{"formula": "glassy InGaZnO4", "case": "O atom (bonded to 2 In and 1 Ga; 3.67 Å from the defect) at an O vacancy (charge 0; the missing O was bonded to 2 In and 1 Zn; nearest metals In at 1.7 Å, In at 2.0 Å, Zn at 2.6 Å, Ga at 3.4 Å and Ga at 3.7 Å)", "xc": "r²SCAN", "remark": "such values missed their lab check; a learned potential made the glass", "quadrupole coupling C_Q of ¹⁷O [MHz]": 5.92, "field-gradient asymmetry η": 0.39}